Simulation summary

LDA run on zinc-blende Si0.5Ge0.5 (F-43m), Mn incorporated on the Si sublattice, site fraction 1/16 finished: calculated highest occupied to lowest unoccupied eigenvalue gap = 0.000 eV
rev-vdW-DF2 run on ordered GaTe0.25Se0.25S0.5 (P3m1), neutral Se vacancy, 32-atom supercell finished: calculated highest occupied to lowest unoccupied eigenvalue gap = 0.000 eV
GGA-PBEsol run on BiPtY (R3m), Zn incorporated on the Pt sublattice, -1.5% equibiaxial strain parallel to (111), Zn doping level 12.5% finished: calculated highest occupied to lowest unoccupied eigenvalue gap = 0.000 eV
PBE+D3 run on Bi3Te2S (P-3m1), P incorporated on the S sublattice, site fraction 1/6 finished: calculated highest occupied to lowest unoccupied eigenvalue gap = 0.000 eV
PBE+D2 run on GeSb2Se4, free-standing 2D crystal, at an in-plane biaxial strain of +2.4% finished: calculated highest occupied to lowest unoccupied eigenvalue gap = 0.000 eV
PBE+D3(BJ) run on ordered In0.75Al0.25P0.25As0.75 (P3m1), neutral Al antisite on the P site, 32-atom supercell finished: calculated highest occupied to lowest unoccupied eigenvalue gap = 0.000 eV
LDA run on rutile SnO2 (P42/mnm), Bi substituting for Sn, under +3% of biaxial strain in the (001) plane, 1 in 8 finished: calculated highest occupied to lowest unoccupied eigenvalue gap = 0.000 eV
HSE06 run on WS2, neutral W vacancy in a sheet, 36-atom supercell finished: calculated highest occupied to lowest unoccupied eigenvalue gap = 0.796 eV
PBE+rVV10L run on SnCSi6 (P-42m) finished: calculated highest occupied to lowest unoccupied eigenvalue gap = 0.000 eV
GGA-PBE run on B2NP (P3m1), neutral B vacancy (4-fold site), 36-atom supercell finished: calculated highest occupied to lowest unoccupied eigenvalue gap = 0.000 eV
GGA-PBE run on shandite-type SnInCo3S2, Sb incorporated on the Sn sublattice, site fraction 1/4 finished: calculated highest occupied to lowest unoccupied eigenvalue gap = 0.000 eV
TPSS run on ordered Si0.5Sn0.5 (P1), neutral native Sn interstitial, 24-atom supercell finished: calculated highest occupied to lowest unoccupied eigenvalue gap = 0.000 eV
GGA-PBEsol run on CuPt-type In0.5Ga0.5As, Sn incorporated on the In sublattice, site fraction 1/7 finished: calculated highest occupied to lowest unoccupied eigenvalue gap = 0.000 eV
GGA-PBEsol run on Nb2TaP3 (Fdd2), Zr incorporated on the Ta sublattice, 16.7% Zr-doped finished: calculated highest occupied to lowest unoccupied eigenvalue gap = 0.000 eV
HSE06 run on LiNbO2 (Cmcm), N substituting for O, under -1% of biaxial strain in the (11-20) plane, 25% N finished: calculated highest occupied to lowest unoccupied eigenvalue gap = 0.000 eV
r²SCAN+D3(BJ) run on AlSc3YN5 (R3m), C incorporated on the N sublattice (site 1 of 5), site fraction 1/15 (remark: doubtful: the moment doesn't fit the electron count, so bands are partly filled on this k-mesh) finished: calculated highest occupied to lowest unoccupied eigenvalue gap = 0.000 eV
HSE06@PBE run on 2H ε-GaSe, neutral Se vacancy (site 1 of 2), 32-atom supercell finished: calculated highest occupied to lowest unoccupied eigenvalue gap = 0.664 eV
HSEsol run on PbIn6Sr3As5 (P31m), dopants on nearby sites (remark: doubtful: the moment doesn't fit the electron count, so bands are partly filled on this k-mesh) finished: calculated highest occupied to lowest unoccupied eigenvalue gap = 0.000 eV, total magnetization of the cell = 0.506 μB, maximum local spin moment = 0.075 μB
GFN1-xTB (tight binding) run on Ge2Si (F222), (110) biaxial strain ε = -1% (a {100} plane of the underlying cubic structure) finished: calculated highest occupied to lowest unoccupied eigenvalue gap = 0.000 eV
LDA run on SnPb5S4Se2 (P1) finished: calculated highest occupied to lowest unoccupied eigenvalue gap = 0.057 eV
GGA-PBE run on Al3NP2 (P3m1), neutral Li interstitial, 24-atom supercell finished: calculated highest occupied to lowest unoccupied eigenvalue gap = 0.000 eV
GGA-PBEsol run on ordered Hf0.25Zr0.75SiS (I4mm), N incorporated on the S sublattice (next to 5 Zr), site fraction 1/8 finished: calculated highest occupied to lowest unoccupied eigenvalue gap = 0.000 eV
rev-vdW-DF2 run on ordered MoS0.5SeTe0.5 (P3m1), Br incorporated on the Se sublattice (site 2 of 2), 25% Br-doped finished: calculated highest occupied to lowest unoccupied eigenvalue gap = 0.000 eV
GGA-PBE run on Zn2PBr (P3m1) finished: calculated highest occupied to lowest unoccupied eigenvalue gap = 0.045 eV